Calculated properties

L12 TiAl3 [Pm-3m] / EAM (force field) / volume per atom 16.6 Å³ per atom
WGe2 [I4/mmm], Sc substituting for W, 1 in 9 / DFT-r2SCAN / D(E) averaged from about 0.4 eV below to about 0.4 eV above EF 0.261 states/eV per atom
MnPd6Bi [P4/mmm], Pt substituting for Pd (next to 2 Bi, 2 Mn and 8 Pd), 1 in 24 / HSEsol / D(E) averaged from about 0.4 eV below to about 0.4 eV above EF 0.432 states/eV per atom / spin polarization near EF -11.07 % / total magnetic moment per cell 19.64 Bohr magnetons / largest single-site spin moment (m_max) 4.484 Bohr magnetons
monoclinic SrZrO3 (SZO) [#15], (001) surface plane, 5.5 Å thick film / DFT-PBEsol / electron affinity 2.60 eV
wurtzite CdTe [P63mc], Sn substituting for Te, 1 in 18 / DFT-PBEsol (remark: doubtful) / total magnetic moment per cell 0.249 Bohr magnetons / largest single-site spin moment (m_max) 0.048 Bohr magnetons
V4Au2CN [P-3m1], (10-10) surface, 5.0 Å film / PBEsol+SOC (remark: doubtful: it includes the strain energy of another functional's geometry) / specific surface energy 2.73 J/m²
Ca4Al6O13 [I-43m], Y substituting for Ca, 1 in 8 / DFT-HSE06 (remark: doubtful: it includes the strain energy of another functional's geometry) / substitution energy 0.85 eV
orthorhombic Ti6CO2 [#58] / HISS / theoretical bandgap 0.00 eV
rhombohedral Ga7AlP8 [#160], V_P (q = 0) defect (site 1 of 8), periodic cell with 48 atoms / DFT-HSE06 / theoretical HOMO-LUMO gap 0.000 eV
Ge5Te6 [C2/m], (110) surface, 11.6 Å film / DFT-HSE06 (remark: doubtful: this k-mesh is coarse for a metal) / ionisation energy 4.96 eV
hexagonal Sc3IrGa5 [#189], (10-10) surface plane, 11.4 Å thick film / DFT-PBEsol / specific surface energy 1.66 J/m²
hexagonal CaY3 [#194], (10-10) surface plane, 12.6 Å thick film / MGGAC / electron work function 3.25 eV
tetragonal NbFeNi2 [#139], (100) surface plane, 5.4 Å thick film / DFT-r2SCAN / D(E) averaged from about 0.2 eV below to about 0.2 eV above EF 0.906 states/eV per atom / spin polarization near EF -25.28 % / largest single-site spin moment (m_max) 3.085 Bohr magnetons
monoclinic VSn2PtS7Te [#8] / DFT-HSE06 / net spin moment 0.15 μB per atom
orthorhombic Sn2SSe3 [#31], V_S (q = 0) defect, 24-atom cell, μi = μi(pure element) / r2SCAN+D3(BJ) / E_f 1.83 eV
cubic AuZn [#198], H_i (q = 0) defect, supercell size: 32 atoms, chemical potential limit: Zn-rich / DFT-HSE06 (remark: doubtful: it includes the strain energy of another functional's geometry) / E_f 0.94 eV
chalcopyrite copper indium telluride / mBEEF / theoretical widest gap in the density of states around EF 0.326 eV / theoretical HOMO-LUMO gap 0.326 eV [experimental value: band gap 0.96 eV]
tetragonal W2CoPt [#139] / HSE12s / D(E) averaged from about 0.4 eV below to about 0.4 eV above EF 0.414 states/eV per atom
tetragonal AgSn [#87], (100) surface plane, 15.9 Å thick film / GAM (remark: doubtful: it includes the strain energy of another functional's geometry) / specific surface energy 0.35 J/m²
tetragonal CoPt6Sn [#123], V_Sn (q = 0) defect, periodic cell with 32 atoms / DFT-r2SCAN / average outward displacement of the defect's nearest neighbors -0.050 angstrom / maximum atomic displacement in the host lattice 0.092 angstrom
trigonal RbFeO6I [#149] / DFT-r2SCAN / net spin moment 0.22 μB per atom
YCo2Ge2 [I4/mmm], (100) surface, 7.8 Å film / PET-OMat-S (machine-learned potential) / specific surface energy 1.65 J/m²
hexagonal Y2NbIr3 [#194], Hf_Nb defect, on 1 of 6 sublattice sites / MACE-MPA-0 (machine-learned potential) / substitution energy -0.54 eV
triclinic Cu4Sn2Te5S [#1] / SevenNet-0 (machine-learned potential) / S-wave velocity of the polycrystalline material 1.260 km/s / elastic Debye temperature θD 140.1 K